Computed values

Within HSE06 on r2SCAN geometries, a Ga atom (bonded to 4 O at 1.81 to 1.92 Å) in amorphous indium gallium zinc oxide with an atomic ratio of In:Ga:Zn = 1:2:1 (defect-free, quenched sample 7) (remark: such values missed their lab check; a learned potential made the glass; the sign means little, as η is near 1) is found to have a quadrupole coupling C_Q of ⁷¹Ga of -18.0 MHz. the reaction CH2N(CH2)CH2CH2N* → CH2N(CH)CH2CH2N* + H* on Co/Si-terminated CoSi2(110) was studied in RPBE//rev-vdW-DF2, where its activation barrier from the adsorbed reactant equals 0.76 eV. Within LAK on r2SCAN geometries, an O atom (bonded to 2 In and 1 Zn; 2.80 Å from the defect) at an O vacancy with one H 2.6 Å away (charge -1; as H on metal; the missing O was bonded to 2 In and 1 Zn; the metals nearest to the vacant site are Zn at 1.7 Å, In at 1.7 Å, In at 1.9 Å, In at 3.2 Å and Zn at 3.7 Å) in a-In-Zn-O (cation ratio In:Zn = 1:2) (remark: such values missed their lab check; a learned potential made the glass; metals trap two of the electrons, and in HSE06 such forms are almost never as stable as charge +1) is found to have a quadrupole coupling C_Q of ¹⁷O of 5.41 MHz. Within HSE06, a single oxygen vacancy flanked by 2 N that substitute for 2 O, near the interface of amorphous SiO₂ on amorphous InGaZnO₄ (0.7 Å into the amorphous InGaZnO4 from interface 2) (remark: one site in one model; its depth differs with its charge; this method missed its lab check) is found to have an isotropic N-14 hyperfine coupling of the atom with the most spin (charge state +3) of 21.7 MHz.